Simulation summary

HISS+SOC run on ordered Ga0.5Al0.5Sb (110) (No. 122), t_film = 8.7 Å finished: valence band maximum below the vacuum level = 5.22 eV
MS-PBEl run on CsLiHgF6 (11-20) (No. 149), t_film = 10.9 Å (remark: doubtful: the cells may differ in a second way, such as a distortion that only some of them made, so their differences needn't come from the stated change) finished: valence band maximum below the vacuum level = 7.58 eV
GGA-PBEsol run on Sr2AgO2Br (11-20) (No. 166), t_film = 8.0 Å finished: valence band maximum below the vacuum level = 3.95 eV
HSE06 run on Rb3AuI2 (100) (No. 139), t_film = 5.1 Å finished: valence band maximum below the vacuum level = 5.23 eV